1. GaSb (F-43m), struck Ga lattice atom, single 6.31 eV recoil event, 4 Sb nearest neighbours, 144-atom supercell at 0 K, initial velocity ~3° from [-1-1-1] and 68° from the vector to one of those neighbours, aimed to miss the Sb atom 4.5 Å ahead by 2.3 Å: RPBE on r2SCAN geometries (remark: not checked against measurements) potential energy over the perfect crystal's (at the trajectory's highest frame) 4.27 eV
2. GaP (F-43m), struck P lattice atom, single 11.9 eV recoil event, 4 Ga nearest neighbours, 144-atom supercell at 0 K, initial velocity ~3° from [111] and 68° from the vector to one of those neighbours, aimed to miss the Ga atom 4.0 Å ahead by 2.0 Å: r2SCAN molecular dynamics potential energy over the perfect crystal's (at 38.09 fs) 9.29 eV, potential energy over the perfect crystal's (at 57.17 fs) 10.34 eV, potential energy over the perfect crystal's (at 87.17 fs) 10.20 eV, potential energy over the perfect crystal's (at 128.91 fs) 10.41 eV, potential energy over the perfect crystal's (at 196.74 fs) 10.24 eV, potential energy over the perfect crystal's (at 290.66 fs) 9.74 eV
3. Sb2Te3, recoiling Te atom, tetradymite structure, bonded to 6 Sb, 140-atom cell at 0 K, at r2SCAN+rVV10's lattice, kicked about 3° off the line of one of its bonds, towards that neighbour, 3° from pointing at a bonded neighbour, 132° from the c axis, on a line that passes 0.2 Å from the Sb atom 3.2 Å ahead, one trajectory after a recoil of 9.09 eV: PBEsol on r2SCAN geometries (remark: not checked against measurements) potential energy over the perfect crystal's (at the trajectory's highest frame) 5.95 eV
4. Si2N2O, recoiling Si atom, sinoite structure, axes c < b < a, bonded to 3 N and 1 O, 200-atom cell at 0 K, kicked about 3° off [-100], 15° from pointing at a bonded neighbour, on a line that passes 0.2 Å from the Si atom 3.1 Å ahead, one trajectory after a recoil of 27.1 eV: r2SCAN molecular dynamics potential energy over the perfect crystal's (at 3.3 fs) 6.71 eV, potential energy over the perfect crystal's (at 4.98 fs) 11.71 eV, potential energy over the perfect crystal's (at 7.77 fs) 9.22 eV, potential energy over the perfect crystal's (at 11.31 fs) 10.70 eV, potential energy over the perfect crystal's (at 16.22 fs) 11.94 eV, potential energy over the perfect crystal's (at 24.4 fs) 15.19 eV
5. AlF3, recoiling Al atom, α-AlF3 structure, bonded to 6 F, 176-atom cell at 0 K, kicked along [1 -0.81 -0.19 0.09], 38° from pointing at a bonded neighbour, on a line that passes 1.0 Å from the F atom 3.4 Å ahead, one trajectory after a recoil of 42.8 eV: RPBE on r2SCAN geometries (remark: not checked against measurements) potential energy over the perfect crystal's (at the trajectory's highest frame) 28.38 eV